First-principles data

Within optB88-vdW//rev-vdW-DF2, H atom transfer from adsorbed CH3CCH3 to the Si-terminated (112) surface of tetragonal WSi2, leaving CH3CCH2* (remark: the same calculation in rev-vdW-DF2 missed its lab check) is found to have a barrier height from the adsorbed reactant to the transition state of 0.82 eV. Within DFT-PBEsol, Ta_2 cluster on graphene (most favorable adsorption geometry found, cluster unreacted with the surface) (remark: the same calculation in r2SCAN+rVV10 missed its lab check) is found to have a binding energy per atom relative to isolated adatoms (positive = bound) of 1.84 eV, an E_(N−1) + E1 − EN (adsorbed clusters and isolated adatom) of 3.67 eV, an energy per atom relative to the bulk metal of 4.90 eV and a binding energy per atom relative to free atoms (positive = bound) of 4.03 eV. wurtzite AlN:Zn (18.8% of cation sites) with compensating N vacancies (6.25% of N sites) (fully relaxed Al39Zn9N45 supercell, one special quasi-random structure) was studied in r2SCAN+rVV10 (remark: this method missed its lab check), where its high-frequency relative permittivity ε∞ perpendicular to c equals 4.55 and its high-frequency dielectric constant parallel to the c axis equals 4.88. Within scalar-relativistic r2SCAN, a neutral Si atom interacting with a neutral Mn atom in vacuum (lowest-energy state found, ratio of the interatomic potential to the unscreened nuclear repulsion) (remark: not checked against measurements) is found to have a Coulomb screening function at an internuclear distance of 1.6 Å of 0.000767, a Coulomb screening function at an internuclear distance of 1.8 Å of -0.000234 and a Coulomb screening function at an internuclear distance of 2 Å of -0.000785.